Simulation summary

compound; space group; case; functional; remark; result
Sc2C; P-3m1; +1% biaxial strain in the (0001) plane; r2SCAN; -; strain normal to the (0001) plane -0.191 %
zinc blende Si₀.₅Ge₀.₅; F4̄3m; ε_[110] = +1.5%, uniaxial; r2SCAN; -; "lowest optical phonon at the zone centre (negative if imaginary) 408.1 cm⁻¹; mean lattice thermal conductivity at 300 K 122.8 W/(m K); mean lattice thermal conductivity at 300 K with a single isotope of each element 186.2 W/(m K)"
monoclinic ordered Zn₀.₅Cd₀.₅S₀.₂₅Te₀.₇₅; C2; -; PET-MAD-S 1.6 (machine-learned potential); -; formation energy -0.65 eV per atom
triclinic AgSnF₆; P1̄; +3% (001) biaxial strain; PBEsol; -; lowest optical phonon at the zone centre (negative if imaginary) 57.20 cm⁻¹
trigonal Mg₂CdZn₃Te₆; P3m1; -; LDA; -; formation energy -0.43 eV per atom
AgBi2PO6; P2/m; -; PBEsol; doubtful: the gap is so narrow that the bands may be inverted; mean electron effective mass 0.79 electron masses
rhombohedral zinc silicon nitride; R3m; -; LDA; -; formation energy -0.82 eV per atom
ReAlSi; I4mm; -; r2SCAN; -; "lattice constant a 3.175 Å; lattice constant c 8.017 Å; density 9.914 g/cm³; mean distance to the nearest neighbour 2.575 Å"